Calculated properties

[DFT (PBEsol)] tetragonal Cu2 Ga1 Hf2 [P4/mbm]: bulk modulus = 144 GPa